Simulation summary

wurtzite AlN alloyed with Dy at 8.33% of the cation sites, zero stress, one Al44Dy4N48 special quasirandom structure (SQS), single-domain | r2SCAN (remark: the same calculation in r2SCAN+rVV10 missed its lab check) | piezoelectric strain constant d33 6.8 pm/V | piezoelectric strain constant d31 -2.8 pm/V | piezoelectric strain constant d15 -2.9 pm/V | thin-film piezoelectric coefficient d33,f along c, substrate-clamped 4.84 pm/V
wurtzite Al0.67Sc0.33N with Mg on 2.08% of the cation sites and Hf on 2.08% of the cation sites, stress-free, one quasi-random Al30Sc16HfMgN48 cell, single domain | LDA (remark: the same calculation in r2SCAN+rVV10 missed its lab check) | piezoelectric strain constant d33 39.6 pm/V | piezoelectric strain constant d31 -13.9 pm/V | piezoelectric strain constant d15 -2.4 pm/V | thin-film piezoelectric coefficient d33,f along c, substrate-clamped 17.11 pm/V
Pca2₁ ZrO2 with 6.25% Ca on cation sites, compensated by vacancies on 3.12% of O sites, mechanically free, single Zr30Ca2O62 SQS, monodomain, long axis as 1, polarization as 3, sign of P taken from the fluorite reference | HSE06 (remark: not checked against measurements; the polar phase is strongly distorted) | piezoelectric strain constant d33 0.9 pm/V | piezoelectric strain constant d31 4.9 pm/V | piezoelectric strain constant d32 -4.7 pm/V | piezoelectric strain constant d15 2.6 pm/V | piezoelectric strain constant d24 12.1 pm/V | thin-film piezoelectric coefficient d33,f along c, substrate-clamped 0.58 pm/V
polar orthorhombic (Pca21) Hf0.5Zr0.5O2 with Eu on 6.25% of the cation sites and compensating vacancies on 1.56% of the O sites, stress-free, one quasi-random Hf15Zr15Eu2O63 cell, single domain, axis 1 the long one and 3 along the polarization as counted from fluorite | PBEsol (remark: not checked against measurements) | piezoelectric strain constant d33 -2.5 pm/V | piezoelectric strain constant d31 -1.8 pm/V | piezoelectric strain constant d32 -2.8 pm/V | piezoelectric strain constant d15 -2.7 pm/V | piezoelectric strain constant d24 8.6 pm/V | thin-film piezoelectric coefficient d33,f along c, substrate-clamped -4.05 pm/V
wurtzite Al0.75Sc0.25N with Zn on 4.17% of the cation sites and O on 4.17% of the anion sites, stress-free, one quasi-random Al34Sc12Zn2N46O2 cell, single domain | r2SCAN (remark: the same calculation in r2SCAN+rVV10 missed its lab check) | piezoelectric strain constant d33 14.0 pm/V | piezoelectric strain constant d31 -5.3 pm/V | piezoelectric strain constant d15 -2.7 pm/V | thin-film piezoelectric coefficient d33,f along c, substrate-clamped 8.73 pm/V
Pca2₁ Hf0.5Zr0.5O2 with 6.25% Sc on cation sites and 3.12% F on anion sites, mechanically free, single Hf15Zr15Sc2O62F2 SQS, monodomain, long axis as 1, polarization as 3, sign of P taken from the fluorite reference | PBEsol (remark: not checked against measurements) | piezoelectric strain constant d33 -2.0 pm/V | piezoelectric strain constant d31 -2.5 pm/V | piezoelectric strain constant d32 -2.4 pm/V | piezoelectric strain constant d15 -3.0 pm/V | piezoelectric strain constant d24 7.8 pm/V | thin-film piezoelectric coefficient d33,f along c, substrate-clamped -3.55 pm/V
wurtzite AlN with Be on 12.5% of the cation sites and Sn on 12.5% of the cation sites, stress-free, one quasi-random Al36Be6Sn6N48 cell, single domain | r2SCAN+rVV10 (remark: this method missed its lab check) | piezoelectric strain constant d33 6.0 pm/V | piezoelectric strain constant d31 -2.5 pm/V | piezoelectric strain constant d15 -2.8 pm/V | thin-film piezoelectric coefficient d33,f along c, substrate-clamped 4.50 pm/V
Zn0.67Mg0.33O (wurtzite), Sn content 4.17% of cation sites, compensating cation vacancies 4.17% of cation sites, zero stress, one Zn28Mg16Sn2O48 special quasirandom structure (SQS), single-domain | LDA (remark: the same calculation in r2SCAN+rVV10 missed its lab check; functionals disagree widely) | piezoelectric strain constant d33 36.9 pm/V | thin-film piezoelectric coefficient d33,f along c, substrate-clamped 15.81 pm/V